short-circuited metal-insulator-metal stack (metal: Nb(111), insulator: wurtzite Al₀.₆₇Sc₀.₃₃N(0001)), 8 cation planes thick, ordered alloy with zigzag chains of the rarer cation, bcc Nb strained to fit the film, abrupt single-domain model, at the interface that the polarization points toward by r2SCAN+rVV10 (remark: not checked against measurements; the electrode is strained by up to 5.3%) => interfacial Sc–Nb contact density (Sc in the film, Nb in the electrode) 15.7 per nm², minimum distance between Sc in the film and Nb in the electrode 2.80 Å, mean contact distance between the film's scandium and the electrode's niobium atoms 3.45 Å